r²SCAN+rVV10 run on a free-standing (101) film of 4 cation layers cut from anatase (I41/amd) TiO2, 2×1 cell, with 1 × (O replaced by 2 F) on each face per 39 Å² cell (remark: not checked against measurements) finished: surface stress component parallel to the 7.55 Å lattice vector (positive = tensile) = 1.10 N/m, transverse surface stress (90° to the 7.55 Å cell axis, tensile > 0) = 0.61 N/m, shear surface stress along the 7.55 Å cell edge (absolute value) = 0.00 N/m